First-principles data

r²SCAN predicts that monoclinic SnRh₂P (space group P2₁/c) has an average Bader volume of Rh of 16.1 Å3, an average Bader volume of Sn of 17.7 Å3 and an average Bader volume of P of 13.7 Å3.
r²SCAN gives hexagonal Sc₄SiN₃ (space group P6₃/mmc) a plasma frequency of 3.36 eV, an RMS Fermi velocity of 6.30 ×10⁵ m/s, a ρλ of 28.5 ×10⁻¹⁶ Ω m², a minimum plasma frequency of 1.57 eV, a max. plasma freq. of 3.96 eV and a product of resistivity and electron mean free path along the most favourable axis of 20.8 ×10⁻¹⁶ Ω m².
r²SCAN gives LiSb3O8 (space group P21/c) an energy offset between the first and second valence bands of 0.18 eV.
r²SCAN gives monoclinic Ni₂Ti₅ (space group C2/c) a magnetic moment per atom of 0.00 μ_B/atom.
r2SCAN+rVV10 gives monoclinic GeSi₂As₃ (space group C2/m) a B/G of 1.41, a longitudinal sound velocity vL of 3.89 km/s, a S-wave velocity VS of 2.35 km/s, an average sound speed v_avg of 2.60 km/s, a Debye temperature TD of 271 K and a glass limit of κ_lat of 0.59 W/(m K).
r²SCAN predicts that orthorhombic Ga₅Sc (space group Cmmm) has a colour parameter L* of 90, an a* value of 0.00, a b* value of 1 and a CIE 1976 a,b chroma of 1.
r2SCAN+rVV10 gives Na3YPu2Se6 (space group C2/m) an electric field gradient (EFG) Vzz at yttrium nuclei of 0.86 ×10²¹ V/m² and a quadrupole asymmetry parameter for yttrium of 0.21.
r²SCAN gives tetragonal ordered LaNi₂Sb₀.₅As₁.₅ (space group P4̄m2) a colour parameter L* of 74, an a* value of -3, a b* value of 5 and a CIE 1976 a,b chroma of 6.
r²SCAN gives FeP4 (space group C2/c) an average Bader volume of Fe of 10.2 Å3 and an average Bader volume of P of 15.6 Å3.
r2SCAN+U predicts that rhombohedral CeNa₂RbBr₆ (space group R3) has a distance between the nearest sodium and bromine atoms of 2.92 Å, a distance between the nearest cerium and bromine atoms of 2.93 Å and a distance between the nearest rubidium and bromine atoms of 3.34 Å.
r²SCAN predicts that ThCr2Si2-type Co₂LaSi₂ has a plasma frequency of 3.50 eV, an RMS Fermi velocity of 3.59 ×10⁵ m/s, a ρλ of 15.7 ×10⁻¹⁶ Ω m², a minimum plasma frequency of 3.20 eV, a max. plasma freq. of 4.04 eV and a product of resistivity and electron mean free path along the most favourable axis of 12.3 ×10⁻¹⁶ Ω m².
r²SCAN gives orthorhombic Er₃B₅O₁₂ (space group Pmna) a volume per atom of 9.1 Å3/atom.
r2SCAN+rVV10 predicts that tetragonal AlZnCu₂Te₄ (space group I4̄2m) has a distance between the nearest copper and tellurium atoms of 2.55 Å, a distance between the nearest zinc and tellurium atoms of 2.62 Å and a distance between the nearest aluminum and tellurium atoms of 2.63 Å.
r²SCAN predicts that tetragonal CrMo₅V₄ (space group P4/mmm) has a ρλ along the worst axis of 9.30 ×10⁻¹⁶ Ω m².
r²SCAN gives orthorhombic In₂ZrSc (space group Pmmm) a magnetic moment per atom of 0.00 μ_B/atom.
r2SCAN shifted to the HSE06 gap gives tetragonal CdNa₂SiO₄ (space group I4̄) a lowest photon energy with direct absorption coefficient α_dir ≥ 1 μm⁻¹ of 4.64 eV, a computed absorption onset relative to the band gap of 0.53 eV, a lowest photon energy with direct absorption coefficient α_dir ≥ 10 μm⁻¹ of 5.25 eV, an α_direct at λ = 589 nm of 0.00 per μm and an ideal solar conversion efficiency of a 0.5 micron thick PV cell without phonon-assisted absorption of 0.0 %.